Calculated properties

crystal; case; method; Pd-O(carboxy) bond length [Å]; d(Pd–OH) [Å]; shortest bond distance between palladium and an aqua ligand [Å]; longest Pd–OH2 bond length [Å]
neutral complex [Pd(C2H3O2)(OH)(H2O)2] in water; "square planar, singlet, ligand bound by 1 carboxyl O; ligand, in any protonation state: acetate"; B3LYP-D4/C-PCM with no outer waters; 2.018; 1.966; 2.091; 2.096